A self-supporting film (orientation (111), thickness 3.11 nm) of iridium (Ir) (space group Fm3̄m) (14 layers of atoms, upper face decorated with ordered fluorine adatoms (7.8 nm⁻²), J ∥ [101̄], T = 300 K) was studied in RPBE on rescaled r2SCAN geometries (remark: not checked against measurements), where its width-normalized ballistic conductance equals 59.3 G₀/nm, its Sharvin conductance per unit area equals 1.46 ×10¹⁵ S/m², its ballistic conductance per unit area relative to bulk equals 0.734, its CRTA conductivity divided by the bulk value at identical τ equals 0.549 and its ballistic conductance ratio G/G_clean (same crystallographic direction) equals 0.850.
Within harmonic transition-state theory on rev-vdW-DF2, the reaction SiH3N(CH3)2* → N(CH3)2* + SiH3* on Si-terminated MnP-type RhSi(011) (axes b < a < c) precovered with 10.1 F per nm² (1.58 nm² cell) (remark: this method missed its lab check on clean surfaces' barriers; the layer has a lower arrangement that the search missed; the barrier may be far too high, as the path may not begin at the reactant's lowest pose; the surface itself rearranges; counts from the reactant's rearranged layer; the top may be too high, as its layer is in a higher form than the reactant's; may include a further rebuilding of the surface; any barrier to entering the layer is left out; only an estimate, as no saddle converged; may be too fast, as any rise to the separated fragments isn't counted; further bonds break past the saddle) is found to have a log10 γ (reaction probability per gas-phase collision with the surface, no blocking by the layer, 300 °C) of -0.6.
Within ωB97M-V/C-PCM//B3LYP-D4, Si-H oxidation in SiH₂(SiH₃)-H by H₂O₂ with NH₃ in water (Si cluster model) (3 further explicit H2O molecules, [etchant] 1 M, preassociated, alternative path, one-step oxidation pathway) (remark: this method missed its lab check) is found to have a ΔG‡(25 °C, largest rise from reactants or any earlier minimum) of 122.5 kJ/mol.
Within HSE, Au replacing Zn (Au_Zn) in ordered Mg₀.₂₅Zn₀.₇₅Se (space group P4̄3m) (ordered alloy) (remark: spin-orbit coupling matters here, and is left out; less sure for a partly filled d or f shell; a lower state may be missing; the host's gap may be too narrow) is found to have a (0/+1) thermodynamic transition level above the valence band edge of 0.15 eV, a donor ionization energy (0/+1) of 2.49 eV, an acceptor ionization energy (-1/0) of 0.89 eV and a (-1/0) thermodynamic transition level below the conduction band edge of 1.75 eV.
the reaction of HF with SiH₂(GeH₃)–GeH₃ (model compound for SiGe) that cleaves the Si–Ge linkage in aqueous solution (+1 explicit H2O, [etchant] = 1 M, associative route) was studied in B3LYP-D4/C-PCM (remark: this method missed its lab check; ωB97M-V's barriers for Ge and SiGe are far above those from measured etch rates), where its free energy difference at 25 °C between the two points that fix the ωB97M-V barrier (upper minus lower) equals 154.4 kJ/mol.
The reaction TiCl4 → TiCl3* + Cl* (dissociative adsorption) on adsorbate-free TiN(100) (1.16 nm² surface cell) was studied in r2SCAN+rVV10 (remark: a structure isn't fully relaxed), where its difference in zero-point energy between the transition state and the adsorbed state equals -0.03 eV, its zero-point energy correction to the transition-state energy relative to the separated reactants equals 0.03 eV and its zero-point correction to ΔE_rxn, from the separated reactants to the product equals 0.04 eV.
Within TASK, a regular Si-Si bond with added H and F near the interface of SiO2 on Si0.75Ge0.25(001) strained to Si (1.6 Å deep in Si₀.₇₅Ge₀.₂₅, measured from interface 1) (remark: one site in one model; one charge is only metastable; its depth differs with its charge; the same calculation in HSE06 missed its lab check) is found to have an E_t − E_v (+1/0), Si₀.₇₅Ge₀.₂₅ of -0.91 eV.
An O atom (bonded to 1 In and 2 Ga at 1.83 to 2.20 Å) in amorphous 1:4:1 indium-gallium-zinc oxide (melt-quench model no. 6, without defects) was studied in r2SCAN with semicore states (remark: such values missed their lab check; a learned potential made the glass), where its nuclear quadrupole coupling constant C_Q of ¹⁷O equals 5.25 MHz.
Within rev-vdW-DF2, the band of the Ru-C stretch of CH bonded to two C and Ru (the higher in wavenumber of 2 such; one mode per cell) at the reacting site after the step Si-H* + RuCp2 → Si-Ru(C5H5)* + CpH on H–Si(100)(2×1) with one Si–H bond per dimer atom (cell area 1.2 nm²) (remark: not checked against measurements; the product may have lower forms) is found to have an IR intensity per cell from the dynamic dipole normal to the surface of 0.1 km/mol.
Within rev-vdW-DF2, the band of the O-H stretch of OH bonded to Hf (the 2nd highest in wavenumber of 3 such; one mode per cell) at the reacting site before the step Hf-O-H* + Zr(NMe2)4 → Hf-O-Zr(NMe2)3* + HNMe2 (earlier: HfCl4 binds at O-H and loses Cl as HCl, then H2O replaces the grafted group's Cl with OH, releasing HCl (three times)) on hydroxylated (101) face of α-cristobalite SiO₂ with 4.9 OH nm⁻² present as single silanols (cell area 1.6 nm²) is found to have an average length of the bonds undergoing the stretching vibration of 0.969 Å.
Within RPBE//rev-vdW-DF2, Si₂H₆(ads) → SiH₃SiH₂(ads) + H(ads) on NiSi(010) (Ni/Si termination, b < a < c) (remark: further bonds break past the saddle) is found to have a transition-state energy relative to the gas-phase reactant of -0.28 eV.
Within optB86b-vdW, a bilayer of PtSSe (S-Pt-Se from the bottom) on SnS2 midway between AbC AbC and AbC BcA stacking (sites lettered from the bottom, anions in capitals, strained to a common lattice) (remark: not checked against measurements) is found to have an electrostatic potential difference (vacuum above minus vacuum below) of 625.9 mV.
Within rev-vdW-DF2, the reaction CH3CH(CH3)OH* → CH3CH(CH3)O* + H* on Mo(110) precovered with 2.3 (Cp) per nm² (1.75 nm² cell) (remark: this method missed its lab check on clean surfaces' barriers; the clean surface's cell may differ in width) is found to have a coverage-induced shift of the transition-state energy from its clean-surface value, both relative to the gas phase of 0.17 eV.
Within ωB97M-V/C-PCM//B3LYP-D4, the aqueous cleavage of the Si-O bond of Si(OH)3-OCH3 (a cluster model of deposited SiO2) by water (helped by H3PO4) (3 further explicit waters, etchant at 1 mol/L, associative path) (remark: this method missed its lab check) is found to have a ΔG‡(25 °C, largest rise from reactants or any earlier minimum) of 73.9 kJ/mol and a log10 of the Eyring rate constant per bond (s⁻¹) at 25 °C and 1 M etchant of -0.1.
Within ωB97X-D3(BJ), the gas-phase ligand exchange SiH3N(CH3)2 + SiCl(CH3)3 → SiH2ClN(CH3)2 + SiH(CH3)3 is found to have a length of the newly formed Si–Cl bond in the first product of 2.07 Å, a Mayer bond index for the Si-Cl bond formed in the first product of 1.11, a Hirshfeld partial charge on the Si atom of the first product of 0.36 e, an interatomic distance R(Si-H) of the newly created bond in the second product of 1.49 Å, a second-product Mayer bond order for the newly created Si–H bond of 0.94 and a charge on the silicon centre in the second product by Hirshfeld partitioning of 0.36 e.
Within rev-vdW-DF2, the reaction Rh(MeCp)(chd)* → Rh(cyclo[C(CH2)CHCHCHCH])(chd)* + H* on Rh(111) precovered with 7.6 CO per nm² (1.57 nm² cell, chd: 1,3-cyclohexadiene) (remark: this method missed its lab check on clean surfaces' barriers) is found to have an intrinsic activation energy of the surface step, from the adsorbed reactant of 0.34 eV and a coverage-induced shift of the transition-state energy from its clean-surface value, both relative to the gas phase of -0.75 eV.